Simulation summary

When ordered Ga0.75Al0.25Sb0.5As0.5 [Amm2] is calculated with mBJ, the hole effective mass mh* harmonically averaged over directions is 0.155 m0. When ordered Cs0.5Rb0.5ScO2 [P-6m2] is calculated with PBEsol, the calculated lowest direct band-gap energy E_dir is 3.180 eV. We ran HSE06 on Mg3BN3 [P4/mmm] and found that its calculated lowest direct band-gap energy E_dir is 1.494 eV. When CsLaTe2 [P63/mmc] is calculated with PBEsol, the average electron effective mass is 0.53 m0.